Calculations on thermal ALD of Al₃Ta on Al-terminated Al₃Ta(110) using Ta(CH₃O)₅ and then Al(CH₃)₃ (doses: 10 Pa for 2 s then 100 Pa for 10 s, with 5 s purges) with a mean-field microkinetic model on r2SCAN+rVV10//rev-vdW-DF2 (worse than guessing on published processes) (remark: this model missed its lab check; the model has no sink for the precursor's carbon, so any that stays limits growth; saturation is unsure, as dense layers rebuild the surface; the cycles deposit an excess of the co-reactant's metal, with solid Al2O3 favoured; the co-reactant alone keeps depositing its own metal) yield a net Al atom uptake per ALD cycle at 400 °C of 67 atoms/nm².